Calculated properties

compound & case & theory & remark & result \\
\hline
Si0.5Ge0.5(100)-(2×1), with one Cl on each dimer atom & etch step (*Ge)(*Si)GeCl2 + HCl(g) → (*Si)GeCl3 + *GeH (HCl breaking the Ge-Ge back bond; once the site has reacted with 1 HCl), at the Ge that starts bonded to Cl at 2.17, Cl at 2.18, Si at 2.41 and Ge at 2.45 Å, whose 2.45 Å bond breaks, 1.22 nm² cell & r2SCAN+rVV10 & includes the strain of a crowded layer; one random arrangement of the alloy & change in the cell's outward dipole (at the transition state, from the surface before the step) 0.07 e Å; Hirshfeld charge of the reacting Cl atom (at the transition state) 0.01 e; Hirshfeld charge of the reacting H atom (at the transition state) 0.01 e; change in the cell's outward dipole (with the products adsorbed, from the surface before the step) 0.00 e Å \\
otherwise saturated Cl/Si(001)-(2×1) surface & reaction Br* + H* → HBr(g) (recombinative desorption) at the two atoms of one dimer (Si-Br and Si-H), 2.36 nm² cell & r2SCAN+rVV10 & the saddle may be that of another motion & change in the cell's outward dipole (at the transition state, from the surface before the step) 0.32 e Å; Hirshfeld charge of the reacting H atom (at the transition state) 0.11 e; Hirshfeld charge of the reacting Br atom (at the transition state) 0.15 e \\